First-principles data

titanium tin carbide Ti4SnC3 in P6_3/mmc, hexagonal; HSE06; theoretical E_gap: 0.00 eV